Computed values

[rev-vdW-DF2] HCOOH* → HCO* + OH* on CO-precovered Mo(110) (10.7 CO/nm²), cell cross-section 1.12 nm^2 (remark: not checked against measurements): Δ_rE for separately adsorbed species = -0.99 eV